compound & system & theory & remark & result \\
\hline
InGaZnO$_4$ (amorphous, quench rate = 270 K/ps) & Zn atom (bonded to 5 O; 3.46 Å from the defect) at an O vacancy holding one H (charge +1; as H on metal; the missing O was bonded to 2 In and 2 Zn; nearest metals Zn at 2.0 Å, Zn at 2.0 Å, In at 2.1 Å, Zn at 3.2 Å and Ga at 3.3 Å) & LAK on r²SCAN geometries & such values missed their lab check; a learned potential made the glass; includes a lasting rearrangement of the glass & C_Q (e²qQ/h) of ⁶⁷Zn -16.3 MHz \\
In-Ga-Zn oxide (amorphous, 1:1:2 metal atomic ratio) & Zn atom (bonded to 4 O; 3.32 Å from the defect) at interstitial H (charge -1; as H on metal; nearest metals Zn at 1.7 Å, In at 2.0 Å, Zn at 2.5 Å, Ga at 3.1 Å and Zn at 3.1 Å) & r2SCAN & such values missed their lab check; a learned potential made the glass; usually not the lowest form at this charge; the sign means little, as η is near 1 & C_Q (e²qQ/h) of ⁶⁷Zn 15.3 MHz; asymmetry η$_Q$ of the quadrupole coupling tensor 0.92 \\
In-Ga-Zn oxide (amorphous, 2:2:1 metal atomic ratio) & Zn atom (bonded to 4 O; 3.82 Å from the defect) at interstitial H (charge -1; as a hydroxyl; nearest metals Zn at 2.2 Å, In at 2.5 Å, In at 2.6 Å, Ga at 2.7 Å and Zn at 2.7 Å) & HSE06 on r²SCAN geometries & such values missed their lab check; a learned potential made the glass; metals trap two of the electrons, and in HSE06 such forms are almost never as stable as charge +1; includes a lasting rearrangement of the glass & C_Q (e²qQ/h) of ⁶⁷Zn -21.6 MHz \\
amorphous In-Ga-Zn oxide (In:Ga:Zn = 1:3:6) & Zn atom (bonded to 4 O; 3.07 Å from the defect) at an O vacancy holding two H (charge +2; as one H on metal and a hydroxyl; the missing O was bonded to 1 In, 1 Ga and 2 Zn; nearest metals Ga at 1.9 Å, Zn at 2.0 Å, Zn at 2.2 Å, In at 3.1 Å and Ga at 3.5 Å) & HSE06 on r²SCAN geometries & such values missed their lab check; a learned potential made the glass & C_Q (e²qQ/h) of ⁶⁷Zn -14.9 MHz \\
amorphous indium zinc oxide with an atomic In:Zn ratio of 1:1 & Zn atom (bonded to 4 O at 1.96 to 2.03 Å), defect-free, quenched sample 1 & r2SCAN & such values missed their lab check; a learned potential made the glass & C_Q (e²qQ/h) of ⁶⁷Zn 9.5 MHz; asymmetry η$_Q$ of the quadrupole coupling tensor 0.43 \\
amorphous indium zinc oxide with an atomic In:Zn ratio of 1:3 & Zn atom (bonded to 4 O; to 5 O without the defect; 2.39 Å from the defect) at an O vacancy holding one H (charge -1; as H on metal; the missing O was bonded to 2 In and 2 Zn; nearest metals Zn at 1.8 Å, In at 2.0 Å, In at 2.3 Å, Zn at 2.4 Å and Zn at 3.3 Å) & r2SCAN & such values missed their lab check; a learned potential made the glass; it may ionize in a larger cell; metals trap two of the electrons, and in HSE06 such forms are almost never as stable as charge +1 & C_Q (e²qQ/h) of ⁶⁷Zn -25.4 MHz; asymmetry η$_Q$ of the quadrupole coupling tensor 0.44 \\
amorphous Ga-Zn oxide (Ga:Zn = 1:1) & Zn atom (bonded to 5 O at 2.03 to 2.21 Å), defect-free, quenched sample 2 & HSE06 on r²SCAN geometries & such values missed their lab check; a learned potential made the glass & C_Q (e²qQ/h) of ⁶⁷Zn 13.1 MHz \\
amorphous In-Ga-Zn oxide (In:Ga:Zn = 3:1:2) & Zn atom (bonded to 4 O at 1.94 to 2.01 Å), defect-free, quenched sample 2 & r²SCAN with semicore states & such values missed their lab check; a learned potential made the glass & C_Q (e²qQ/h) of ⁶⁷Zn -14.0 MHz \\